First-principles data

crystal	case	functional	remark	product F-Y separation across the intended bond [angstrom]	bond length of the newly formed C–O bond in the product state [angstrom]
clean (111) surface of bixbyite Y₂O₃	ligand transfer O* + CF4 → O-CF3* + F*, which hands F to a top Y atom (originally bonded to 5 O), simulation cell with a 1.94 nm² cross-section parallel to the surface	r²SCAN+rVV10	the ligand ends on another atom	4.31	1.29